DFT results

At the MACE-MPA-0 (machine-learned potential) level, simple cubic Sn shows a modulus of rigidity (Hill average) of 16.17 GPa, an E$_{VRH}$ of 43.36 GPa, a c$_{11}$ of 110.2 GPa, a c$_{12}$ of 12.88 GPa, a c$_{44}$ of 6.02 GPa and a ν (Hill average) of 0.341. Measurements on Sn (I41/amd) find a Young's modulus of 49.9 GPa (cast) and a Poisson's ratio of 0.33 (293 K, annealed). Measurements on Sn (tetragonal, I41/amd) find a shear modulus of 20.4 GPa (polycrystal).

According to DFT-PBEsol, NbNiSi (F$\bar{4}$3m, No. 216) has a c$_{44}$ of 80.45 GPa, a ν (Hill average) of 0.322, an isotropic aggregate V$_{P}$ of 6.617 km s⁻¹, an aggregate shear-wave velocity V$_{S}$ of 3.389 km s⁻¹ and a Debye temperature (elastic) of 460.9 K.

According to DFT (LDA), cubic perovskite KPbBr$_{3}$ has an E$_{f}$ of -1.41 eV atom⁻¹.

According to DFT-PBE, NbSiCSn (P3m1) has a mean atomic volume of 17.8 A^3/atom.

According to HSE06@PBE, Ga3AlAs2Sb2 (Pmm2) has a theoretical band gap of 0.73 eV.

At the DFT-PBE level, BaMgC2O6 (R-3c) (at 4 GPa) shows a ΔV/V$_{0}$ of -5.476 %.

At the PET-MAD-S 1.6 (machine-learned potential) level, Ti3Nb3Al2C4 (P3m1) (+2% uniaxial strain along [11-20]) shows an E$_{strain}$ of 4.713 meV atom⁻¹ and a uniaxial stress σ (positive in tension) of 5.737 GPa.

According to DFT-PBE, Zr$_{2}$SnO$_{3}$ (P$\bar{6}$m2, No. 187) (remark: doubtful: it relaxed to a cell whose proportions differ from the given one's by over 8%) has an E$_{f}$ of -2.09 eV atom⁻¹.

At the DFT-PBE level, RbTlBi2O4 (C2) (+2% uniaxial strain along [100]) shows a unit-cell edge length a of 7.975 Å, a mass per unit volume of 6.801 g/cm³, an average nearest-neighbor distance of 2.276 Å, a minimum first-shell distance around O of 2.114 Å and a mean transverse strain ε$_{trans}$ of -1.022 %.

At the DFT (LDA) level, HfTaN (Pmn2$_{1}$, No. 31) (Pmn21 order with 42% unlike pairs) shows a theoretical band gap of 0.00 eV.

According to PW91, a two-dimensional (2D) nanosheet of AuHO$_{2}$ (remark: doubtful; without LO-TO splitting) has a maximum zone-center phonon frequency (no LO-TO splitting) of 1444 cm⁻¹.

According to DFT (r2SCAN), ordered In$_{0.75}$Ga$_{0.25}$Se (I$\bar{4}$2m, No. 121) (+1% biaxial strain in the (001) plane) has an E$_{strain}$ of 0.803 meV atom⁻¹ and a mean biaxial stress (tension positive) of 0.508 GPa.